Simulation summary

ωB97M-V/SMD//B3LYP-D4 gives the first transition state of Al-O bond breaking in the aqueous etching of Al2O3 by H3PO4 (modeled with the Al(OH)2(H2O)-OAl(OH)2(H2O) cluster) (3 further explicit waters, etchant at 1 mol/L, a path on which the metal first binds the new group; at this point: Al-O forms) a WBI of the forming Al–O bond of 0.19.